Task: estimate the HSE06 result for CdAlBiTe [R3m].
Answer: net magnetic moment 0.0 μB/atom

Task: estimate the r2SCAN, from the optical spectrum result for aurihydrargyrumite (Au6Hg5).
Answer: plasma energy of the free electrons 4.99 eV

Q: What does r2SCAN, Reuss's bound at 300 K give for FeCo10B3 [Fm-3m]?
A: The Reuss bulk modulus at 300 K by r2SCAN is 213.0 GPa.

Task: estimate the r2SCAN result for Mg2IrAl [P63/mmc].
Answer: contrast of the reflectance between polarisations at 633 nm 13 points, mean ε2 of the transitions between bands from 800 to 2500 nm 22.9, mean absorption of a small sphere in water from 700 to 1350 nm 9.9 μm² per μm³ and mean absorption of a small sphere in water from 400 to 700 nm 17.0 μm² per μm³